DFT results

Within r2SCAN, TlAlPo$_{2}$(100) surface (No. 140) (8.6 Å film) is found to have a γ$_{surf}$ of 0.2 J/m^2.

Within HSE06+D3(BJ), Se$_\text{S}$ (3-fold site) in Sb$_{2}$STe$_{2}$ (No. 8) (1 in 6) (remark: doubtful: the cell isn't fully relaxed) is found to have a calculated highest occupied to lowest unoccupied eigenvalue gap of 0.167 eV.

Within HSE06, SrLa$_{2}$O$_{4}$ (No. 63) is found to have a calculated maximum gap around the Fermi energy of 4.069 eV and a calculated highest occupied to lowest unoccupied eigenvalue gap of 4.069 eV.

Within HSE06, neutral V$_\text{Sn}$ in a sheet of ZrTiSnS$_{6}$ (36-atom cell, from the pure elements) (remark: doubtful: it includes the strain energy of another functional's geometry) is found to have a formation enthalpy of 2.8 eV.

Within HSE06, ordered Mg$_{0.2}$Cd$_{0.8}$Se$_{0.4}$Te$_{0.6}$(010) surface (No. 8) (4.5 Å film) is found to have an IP of 6.2 eV.

TaIr (No. 51) was studied in r²SCAN+SOC, where its density of states N(E) averaged over approximately E$_{F}$ ± 0.4 eV equals 0.754 states/eV per atom.

A neutral Sr vacancy in Sr3Ga3Ge2TaO14 (P321) (46-atom cell) was studied in PBEsol (remark: doubtful: the cell isn't fully relaxed), where its calculated maximum gap around the Fermi energy equals 3.472 eV and its calculated highest occupied to lowest unoccupied eigenvalue gap equals 0.000 eV.

Within LDA, BaSr2Nb2O8 (R3m) (remark: doubtful: it includes the strain energy of another functional's geometry) is found to have a formation energy from the elements of -3.3 eV atom⁻¹.

Within EAM (force field), AgAl$_{7}$(11$\bar{2}$0) surface (No. 166) (5.7 Å film) is found to have a γ$_{surf}$ of 1.0 J/m^2.

Ni$_{6}$Pd$_{2}$Sn$_{3}$Sb (No. 25) was studied in PBEsol, where its incompressibility equals 145 GPa.

Ti$_{2}$Ag(101) surface (No. 139) (14.1 Å film) was studied in HISS, where its calculated band gap equals 0.0 eV.

Within r²SCAN+rVV10+SOC, K$_\text{La}$ in LaIr$_{3}$Pt$_{2}$ (No. 191) (1 in 6) is found to have a density of states N(E) averaged over approximately E$_{F}$ ± 0.4 eV of 0.847 states/eV per atom.

Within HSE06, a (11$\bar{2}$0) thin film of MgZn$_{2}$P$_{2}$ (about 8 Å thick (on the ordered crystal's own axes)) is found to have a CBM depth below vacuum of 3.3 eV.

HfNi$_{3}$Ge$_{2}$(10$\bar{1}$0) surface (No. 194) (3.5 Å film) was studied in HSE06, where its E$_{vac}$ − E$_{F}$ equals 4.5 eV.

Within B3PW91, Se$_\text{S}$ (next to 3 Bi) in Ge$_{2}$Bi$_{2}$S$_{2}$Te$_{3}$ (No. 160) (1 in 8) is found to have a calculated maximum gap around the Fermi energy of 1.242 eV and a calculated highest occupied to lowest unoccupied eigenvalue gap of 1.242 eV.

Within PBEsol, Si$_\text{W}$ (site 2 of 2) in gamma-tungsten(VI) oxide (1 in 8) is found to have a substitution energy of 3.6 eV.